DFT results

Ga2Al2PAs3 in Pmm2 was studied in HSE, where its computed smallest direct gap equals 2.090 eV.
O6PbRuTe in P312 was studied in vdW-DF2, where its maximum local spin moment equals 1.443 μB.